DFT results

crystal  space group  case  functional  result
Li₂Si₃O₇  Pbcm, no. 57  -  r²SCAN+rVV10  bulk modulus B 78 GPa
Zn3Al2Se6  R3  neutral Se vacancy, Se-rich  r²SCAN+rVV10  formation energy E_f 2.66 eV